Computed values

Ga4PAs2Sb (Amm2) by PBE -> lattice constant a 4.107 Å, lattice constant b 8.229 Å, lattice constant c 11.62 Å, density 4.918 g/cm³, mean distance to the nearest neighbour 2.464 Å, shortest distance from Sb to its first shell of neighbours 2.590 Å
Zn3Mg4O7 (Cm), uniaxial [001] strain of +1.5% by PBEsol -> mean electron effective mass 0.28 electron masses
MoV4N5 (R-3m) by MACE-MPA-0 (machine-learned potential) -> shear modulus (Hill average) 82.64 GPa, Young's modulus (Hill average) 225.0 GPa, elastic constant C11 387.3 GPa, elastic constant C12 207.0 GPa, elastic constant C13 227.7 GPa, elastic constant C33 339.7 GPa
La2FeGaO6 (P4/mmm) by HSEsol -> calculated band gap 0.0 eV
Mn2CsP2 (I4/mmm) by PBEsol (remark: doubtful: it includes the strain energy of another functional's geometry) -> formation energy -0.5 eV per atom
ordered Mg0.25Cd0.25Zn0.5S (Cm) by PBEsol -> density 3.840 g/cm³, mean distance to the nearest neighbour 2.364 Å, lattice constant a 14.46 Å, lattice constant b 3.914 Å, lattice constant c 6.831 Å, β of the conventional cell 117.7 °
ordered AgSn0.5Si0.5 (Pmn2_1) by PET-MAD-S 1.6 (machine-learned potential) -> bulk modulus 70 GPa
ZrSiC2 (P6_3mc), uniaxial [0001] strain of -1.5% by r2SCAN -> static dielectric constant 17
ordered Si0.625Ge0.375 (P-43m), at a pressure of 2 GPa by LDA -> volume 20 Å³ per atom
fluorite-type barium dichloride by LDA -> calculated smallest direct gap 5.289 eV
ordered WSe0.5Te1.5, two-dimensional structure, uniaxial ΔL/L0 = +3% along the in-plane direction orthogonal to a shortest lattice vector by LDA (remark: doubtful) -> ionization potential 4.9 eV
ordered Cd0.5Zn0.5Te (P3m1) by PET-OMat-S (machine-learned potential) -> volume 33 Å³ per atom
MgCdGa4O8 (F-43m), +2% biaxial strain in the (001) plane by PBE -> energy relative to the unstrained cell 4.196 meV/atom, mean in-plane stress, positive in tension 3.033 GPa
Bh PtCo, at a pressure of 4 GPa by PBEsol -> lattice constant a 2.667 Å, lattice constant c 4.180 Å, density 16.38 g/cm³, mean distance to the nearest neighbour 2.596 Å, shortest distance from Co to its first shell of neighbours 2.596 Å, longest distance from Co to its first shell of neighbours 2.667 Å [observed: PtCo (P4/mmm) at ambient pressure: density = 15.5 g/cm³ (permanent magnet grade)]
PbHfBa2O6 (P4/mmm) by SevenNet-l3i5 (machine-learned potential) (remark: without LO-TO splitting) -> highest zone-center phonon frequency 659 cm⁻¹
B20 NiSi (P213) by rSCAN -> density of states within about 0.2 eV of the Fermi level 0.309 states/eV per atom
SnGe2O6 (C2), (001) biaxial strain, ε∥ = +2.4%, ε⊥ = 0 by r2SCAN -> calculated smallest direct gap 3.366 eV
GaAl3As4 (Amm2), +1.5% uniaxial strain along [100] by r²SCAN+D3(BJ)-ATM (remark: without LO-TO splitting) -> highest zone-center phonon frequency 387 cm⁻¹
WVO5 (Pmn2_1), (001) biaxial strain, ε∥ = +2.4%, ε⊥ = 0 by MACE-MPA-0 (machine-learned potential) -> energy relative to the unstrained cell 13.23 meV/atom, mean in-plane stress, positive in tension 5.853 GPa
luzonite-type In0.25Ga0.75N by PBE -> formation energy -0.3 eV per atom
Cs2FBr (P4/mbm) by vdW-DF-C09 -> elastic constant C13 12.54 GPa, elastic constant C33 49.05 GPa, elastic constant C44 9.64 GPa, Poisson's ratio (Hill average) 0.296, longitudinal speed of sound in a polycrystal 2.737 km/s, transverse speed of sound in a polycrystal 1.474 km/s
InAlPSb (Pmm2) by PBE -> lowest optical phonon at the zone centre (negative if imaginary) 65.89 cm⁻¹
SnPt (Pm-3m) by WC -> density of states within about 0.2 eV of the Fermi level 0.520 states/eV per atom, mean Fermi velocity 7.257 10⁵ m/s
SbAl5P3As3 (Cm) by PET-MAD-S 1.6 (machine-learned potential) (remark: without LO-TO splitting) -> highest zone-center phonon frequency 460 cm⁻¹